DFT results

Task: estimate the HSE06 on r2SCAN geometries result for an O atom (bonded to 1 In and 2 Ga at 1.87 to 2.12 Å) in In-Ga-Zn oxide (amorphous, 1:4:1 metal atomic ratio) (defect-free quenched configuration #6) (remark: such values missed their lab check; a learned potential made the glass).
Answer: C_Q(¹⁷O) 5.01 MHz

Q: What does LAK on r2SCAN geometries give for an O atom (bonded to 1 In, 1 Ga and 1 Zn; 3.65 Å from the defect) at interstitial H (charge +1; as a hydroxyl; nearest metals Ga at 2.4 Å, Ga at 2.6 Å, Ga at 2.8 Å, In at 3.1 Å and Zn at 3.1 Å) in amorphous In-Ga-Zn oxide (In:Ga:Zn = 2:1:1) (remark: such values missed their lab check; a learned potential made the glass)?
A: The C_Q(¹⁷O) is 5.10 MHz.

Task: estimate the HSE06 on r2SCAN geometries result for an O atom (neighbours Ga at 1.90 Å (which has 4 O), Ga at 2.00 Å (3 O), Ga at 2.02 Å (3 O), In at 2.31 Å (6 O); 2.87 Å from the defect) at an O vacancy holding one H (charge -1; as H on metal; the missing O was bonded to 3 Ga; nearest metals Ga at 2.0 Å, Ga at 2.2 Å, Ga at 2.2 Å, Ga at 3.4 Å and In at 3.5 Å) in a-InGaO (In:Ga = 1:5) (remark: such values missed their lab check; a learned potential made the glass; it may ionize in a larger cell; metals trap two of the electrons, and in HSE06 such forms are almost never as stable as charge +1).
Answer: C_Q(¹⁷O) -2.78 MHz and EFG tensor asymmetry 0.59

Q: What does LAK on r2SCAN geometries give for an O atom (bonded to 1 In, 1 Ga and 1 Zn; 2.82 Å from the defect) at an O vacancy (charge 0; the missing O was bonded to 2 In and 1 Ga; nearest metals Ga at 1.5 Å, In at 1.7 Å, In at 2.5 Å, Ga at 2.8 Å and Zn at 3.1 Å) in amorphous In-Ga-Zn oxide (In:Ga:Zn = 2:3:1) (remark: such values missed their lab check; a learned potential made the glass)?
A: The C_Q(¹⁷O) is 5.41 MHz.

Q: What does LAK on r2SCAN geometries give for an O atom (bonded to 2 In and 1 Zn; 3.74 Å from the defect) at an O vacancy (charge +2; the missing O was bonded to 1 In and 3 Zn; nearest metals Zn at 1.8 Å, Zn at 2.0 Å, In at 2.7 Å, Zn at 2.7 Å and In at 3.3 Å) in a-InZnO (In:Zn = 2:1) (remark: such values missed their lab check; a learned potential made the glass; the sign means little, as η is near 1)?
A: The C_Q(¹⁷O) is -4.14 MHz.

Q: What does DFT (r2SCAN) give for an O atom (bonded to 4 In at 2.08 to 2.32 Å) in amorphous In-Ga oxide (In:Ga = 2:1) (defect-free, quenched sample 3) (remark: such values missed their lab check; a learned potential made the glass)?
A: The C_Q(¹⁷O) is -0.65 MHz and the EFG tensor asymmetry is 0.72.

Task: estimate the HSE06 on r2SCAN geometries result for an O atom (bonded to 3 Ga; 3.43 Å from the defect) at an O vacancy (charge 0; the missing O was bonded to 2 Ga and 1 Zn; nearest metals Ga at 1.4 Å, Zn at 1.7 Å, Ga at 1.8 Å, Zn at 3.3 Å and Ga at 3.5 Å) in a-GaZnO (Ga:Zn = 2:1) (remark: such values missed their lab check; a learned potential made the glass).
Answer: C_Q(¹⁷O) 5.96 MHz

Task: estimate the DFT (r2SCAN) result for an O atom (bonded to 1 In and 2 Ga; 2.59 Å from the defect) at an O vacancy with one H 3.6 Å away (charge -1; as H on metal; the missing O was bonded to 1 In and 2 Ga; the metals nearest to the vacant site are In at 1.5 Å, Ga at 1.7 Å, In at 2.5 Å, Ga at 3.0 Å and Ga at 3.3 Å) in amorphous In-Ga oxide (In:Ga = 1:2) (remark: such values missed their lab check; a learned potential made the glass; metals trap two of the electrons, and in HSE06 such forms are almost never as stable as charge +1; the sign means little, as η is near 1).
Answer: C_Q(¹⁷O) 3.92 MHz and EFG tensor asymmetry 0.90

Q: What does DFT (r2SCAN) give for an O atom (bonded to 3 Ga; to 4 Ga without the defect; 2.61 Å from the defect) at interstitial H (charge -1; as H on metal; nearest metals Ga at 1.5 Å, Ga at 2.5 Å, Ga at 2.8 Å, Ga at 3.0 Å and Ga at 3.2 Å) in amorphous Ga2O3 (a-Ga2O3) (remark: such values missed their lab check; a learned potential made the glass; usually not the lowest form at this charge; includes a lasting rearrangement of the glass)?
A: The C_Q(¹⁷O) is 5.17 MHz and the EFG tensor asymmetry is 0.50.

Task: estimate the DFT (r2SCAN) result for an O atom (bonded to 2 In and 1 Zn; 3.93 Å from the defect) at interstitial H (charge +1; as a hydroxyl; nearest metals In at 2.6 Å, In at 2.7 Å, Ga at 2.7 Å, In at 2.8 Å and In at 3.0 Å) in In-Ga-Zn oxide (amorphous, 2:1:2 metal atomic ratio) (remark: such values missed their lab check; a learned potential made the glass).
Answer: C_Q(¹⁷O) 5.11 MHz and EFG tensor asymmetry 0.55

Q: What does LAK on r2SCAN geometries give for an O atom (bonded to 1 Ga and 3 Zn; to 1 Ga and 2 Zn without the defect; 2.97 Å from the defect) at interstitial H (charge -1; as a hydroxyl; nearest metals Zn at 2.4 Å, Zn at 2.4 Å, Zn at 2.6 Å, Zn at 2.7 Å and Zn at 3.2 Å) in amorphous Ga-Zn oxide (Ga:Zn = 1:1) (remark: such values missed their lab check; a learned potential made the glass; metals trap two of the electrons; includes a lasting rearrangement of the glass)?
A: The C_Q(¹⁷O) is -1.94 MHz.

Q: What does LAK on r2SCAN geometries give for an O atom (bonded to 4 Zn; 3.32 Å from the defect) at interstitial H (charge -1; as a hydroxyl; nearest metals Zn at 2.3 Å, Zn at 2.4 Å, In at 2.8 Å, Zn at 3.0 Å and In at 3.0 Å) in amorphous In-Zn oxide (In:Zn = 1:2) (remark: such values missed their lab check; a learned potential made the glass; it may ionize in a larger cell; metals trap two of the electrons, and in HSE06 such forms are almost never as stable as charge +1)?
A: The C_Q(¹⁷O) is 2.29 MHz.

Q: What does DFT (r2SCAN) give for an O atom (bonded to 2 Ga and 1 Zn at 1.82 to 2.02 Å) in a-GaZnO (Ga:Zn = 5:1) (defect-free quenched configuration #5) (remark: such values missed their lab check; a learned potential made the glass)?
A: The C_Q(¹⁷O) is 3.60 MHz and the EFG tensor asymmetry is 0.59.

Task: estimate the HSE06 on r2SCAN geometries result for an O atom (bonded to 2 In and 1 Ga; 3.34 Å from the defect) at an O vacancy (charge 0; the missing O was bonded to 3 Ga; nearest metals Ga at 1.6 Å, Ga at 2.5 Å, Zn at 2.6 Å, Ga at 2.6 Å and Ga at 3.3 Å) in amorphous In-Ga-Zn oxide (In:Ga:Zn = 1:3:2) (remark: such values missed their lab check; a learned potential made the glass).
Answer: C_Q(¹⁷O) 6.44 MHz

Task: estimate the DFT (r2SCAN) result for an O atom (bonded to 2 In and 1 Ga at 1.88 to 2.32 Å) in a-InGaO (In:Ga = 1:1) (defect-free quenched configuration #7) (remark: such values missed their lab check; a learned potential made the glass).
Answer: C_Q(¹⁷O) 7.25 MHz and EFG tensor asymmetry 0.23

Q: What does HSE06 on r2SCAN geometries give for an O atom (bonded to 1 In, 1 Ga and 1 Zn; 2.12 Å from the defect) at interstitial H (charge -1; as a hydroxyl; nearest metals Ga at 2.4 Å, Ga at 2.4 Å, In at 2.8 Å, Ga at 2.9 Å and Ga at 3.0 Å) in In-Ga-Zn oxide (amorphous, 1:2:1 metal atomic ratio) (remark: such values missed their lab check; a learned potential made the glass; it may ionize in a larger cell; metals trap two of the electrons, and in HSE06 such forms are almost never as stable as charge +1; includes a lasting rearrangement of the glass)?
A: The C_Q(¹⁷O) is -3.32 MHz.

Q: What does LAK on r2SCAN geometries give for an O atom (bonded to 4 Zn; 3.25 Å from the defect) at an O vacancy (charge 0; the missing O was bonded to 1 Ga and 3 Zn; nearest metals Ga at 1.5 Å, Zn at 1.6 Å, Zn at 2.7 Å, Zn at 2.8 Å and Zn at 3.1 Å) in amorphous Ga-Zn oxide (Ga:Zn = 1:5) (remark: such values missed their lab check; a learned potential made the glass)?
A: The C_Q(¹⁷O) is 0.99 MHz.

Task: estimate the DFT (r2SCAN) result for an O atom (bonded to 4 In; 3.04 Å from the defect) at an O vacancy holding one H (charge +1; as H on metal; the missing O was bonded to 4 In; nearest metals In at 2.3 Å, In at 2.4 Å, In at 2.5 Å, In at 2.5 Å and In at 3.0 Å) in amorphous In2O3 (a-In2O3) (remark: such values missed their lab check; a learned potential made the glass).
Answer: C_Q(¹⁷O) 0.64 MHz and EFG tensor asymmetry 0.33

Q: What does LAK on r2SCAN geometries give for an O atom (bonded to 1 Ga and 3 Zn; 3.60 Å from the defect) at interstitial H (charge +1; as a hydroxyl; nearest metals Zn at 2.3 Å, Ga at 2.5 Å, Ga at 2.6 Å, Zn at 2.7 Å and Ga at 3.1 Å) in amorphous In-Ga-Zn oxide (In:Ga:Zn = 1:3:6) (remark: such values missed their lab check; a learned potential made the glass)?
A: The C_Q(¹⁷O) is -2.00 MHz.

Task: estimate the HSE06 on r2SCAN geometries result for an O atom (bonded to 2 In and 2 Zn at 2.08 to 2.36 Å) in a-InZnO (In:Zn = 5:1) (defect-free quenched configuration #3) (remark: such values missed their lab check; a learned potential made the glass).
Answer: C_Q(¹⁷O) -3.11 MHz

Task: estimate the DFT (r2SCAN) result for an O atom (bonded to 2 Ga and 1 Zn; 1.63 Å from the defect) at an O vacancy holding two H (charge +2; as one H on metal and a hydroxyl; the missing O was bonded to 1 Ga and 3 Zn; nearest metals Zn at 1.9 Å, Zn at 2.0 Å, Zn at 2.3 Å, Ga at 3.1 Å and Zn at 3.4 Å) in In-Ga-Zn oxide (amorphous, 2:1:3 metal atomic ratio) (remark: such values missed their lab check; a learned potential made the glass).
Answer: C_Q(¹⁷O) 3.79 MHz and EFG tensor asymmetry 0.57

Q: What does LAK on r2SCAN geometries give for an O atom (bonded to 3 In and 1 Zn; 3.87 Å from the defect) at an O vacancy (charge 0; the missing O was bonded to 2 In and 2 Zn; nearest metals In at 1.6 Å, In at 1.8 Å, Zn at 2.3 Å, Zn at 2.5 Å and Zn at 3.2 Å) in In-Ga-Zn oxide (amorphous, 3:1:1 metal atomic ratio) (remark: such values missed their lab check; a learned potential made the glass; includes a lasting rearrangement of the glass)?
A: The C_Q(¹⁷O) is 1.61 MHz.

Task: estimate the LAK on r2SCAN geometries result for an O atom (bonded to 2 In and 1 Ga; 3.01 Å from the defect) at interstitial H (charge +1; as a hydroxyl; nearest metals Ga at 2.4 Å, In at 2.6 Å, In at 2.7 Å, In at 3.4 Å and In at 3.6 Å) in amorphous In-Ga oxide (In:Ga = 3:1) (remark: such values missed their lab check; a learned potential made the glass).
Answer: C_Q(¹⁷O) 5.57 MHz

Task: estimate the LAK on r2SCAN geometries result for an O atom (bonded to 1 Ga and 3 Zn; 3.40 Å from the defect) at an O vacancy (charge +2; the missing O was bonded to 1 Ga and 3 Zn; nearest metals Zn at 2.1 Å, Ga at 2.3 Å, Zn at 2.5 Å, Zn at 2.7 Å and Zn at 2.9 Å) in a-GaZnO (Ga:Zn = 1:2) (remark: such values missed their lab check; a learned potential made the glass; includes a lasting rearrangement of the glass).
Answer: C_Q(¹⁷O) -2.10 MHz

Q: What does LAK on r2SCAN geometries give for an O atom (bonded to 2 In and 1 Zn; 3.67 Å from the defect) at interstitial H (charge +1; as a hydroxyl; nearest metals Ga at 2.5 Å, In at 2.6 Å, In at 2.6 Å, In at 2.9 Å and In at 3.1 Å) in In-Ga-Zn oxide (amorphous, 5:1:3 metal atomic ratio) (remark: such values missed their lab check; a learned potential made the glass)?
A: The C_Q(¹⁷O) is 3.98 MHz.

Q: What does LAK on r2SCAN geometries give for an O atom (bonded to 2 In and 2 Zn; 3.05 Å from the defect) at interstitial H (charge +1; as a hydroxyl; nearest metals In at 2.6 Å, In at 2.7 Å, In at 2.7 Å, In at 2.8 Å and In at 2.9 Å) in a-InZnO (In:Zn = 1:1) (remark: such values missed their lab check; a learned potential made the glass)?
A: The C_Q(¹⁷O) is 1.19 MHz.

Q: What does LAK on r2SCAN geometries give for an O atom (bonded to 1 In, 2 Ga and 1 Zn; 3.77 Å from the defect) at interstitial H (charge -1; as a hydroxyl; nearest metals Zn at 2.6 Å, In at 2.7 Å, Ga at 3.4 Å, Ga at 3.5 Å and Zn at 3.6 Å) in underdense amorphous InGaZnO4 of density 5.24 g/cm³ (remark: such values missed their lab check; a learned potential made the glass; metals trap two of the electrons, and in HSE06 such forms are almost never as stable as charge +1; includes a lasting rearrangement of the glass)?
A: The C_Q(¹⁷O) is -3.26 MHz.

Q: What does LAK on r2SCAN geometries give for an O atom (bonded to 3 In and 1 Zn; 2.61 Å from the defect) at an O vacancy holding one H (charge +1; as H on metal; the missing O was bonded to 3 In; nearest metals In at 2.1 Å, In at 2.3 Å, In at 2.5 Å, In at 3.1 Å and In at 3.2 Å) in amorphous In-Ga-Zn oxide (In:Ga:Zn = 4:1:1) (remark: such values missed their lab check; a learned potential made the glass)?
A: The C_Q(¹⁷O) is 1.71 MHz.

Q: What does LAK on r2SCAN geometries give for an O atom (bonded to 3 In and 1 Zn; 3.53 Å from the defect) at interstitial H (charge -1; as H on metal; nearest metals In at 1.8 Å, Zn at 2.5 Å, Zn at 2.6 Å, Zn at 2.7 Å and Zn at 3.2 Å) in a-InZnO (In:Zn = 1:3) (remark: such values missed their lab check; a learned potential made the glass; usually not the lowest form at this charge)?
A: The C_Q(¹⁷O) is -2.38 MHz.

Task: estimate the HSE06 on r2SCAN geometries result for an O atom (bonded to 1 Ga and 2 Zn; 3.68 Å from the defect) at an O vacancy with one H 3.1 Å away (charge -1; as H on metal; the missing O was bonded to 2 Ga and 1 Zn; the metals nearest to the vacant site are In at 1.8 Å, Zn at 2.1 Å, Ga at 2.7 Å, In at 3.0 Å and Ga at 3.1 Å) in In-Ga-Zn oxide (amorphous, 1:1:2 metal atomic ratio) (remark: such values missed their lab check; a learned potential made the glass; it may ionize in a larger cell; metals trap two of the electrons, and in HSE06 such forms are almost never as stable as charge +1).
Answer: C_Q(¹⁷O) 6.12 MHz

Q: What does HSE06 on r2SCAN geometries give for an O atom (bonded to 1 In, 1 Ga and 2 Zn; 3.15 Å from the defect) at an O vacancy (charge 0; the missing O was bonded to 2 In, 1 Ga and 1 Zn; nearest metals Zn at 1.5 Å, Ga at 1.7 Å, In at 2.2 Å, In at 2.7 Å and In at 3.2 Å) in In-Ga-Zn oxide (amorphous, 3:2:1 metal atomic ratio) (remark: such values missed their lab check; a learned potential made the glass; the sign means little, as η is near 1)?
A: The C_Q(¹⁷O) is -1.44 MHz.

Q: What does LAK on r2SCAN geometries give for an O atom (bonded to 1 In and 3 Zn; 3.50 Å from the defect) at an O vacancy holding one H (charge +1; as H on metal; the missing O was bonded to 1 In and 3 Zn; nearest metals Zn at 2.1 Å, Zn at 2.2 Å, Zn at 2.4 Å, In at 2.4 Å and Zn at 3.1 Å) in a-InZnO (In:Zn = 1:5) (remark: such values missed their lab check; a learned potential made the glass)?
A: The C_Q(¹⁷O) is 2.07 MHz.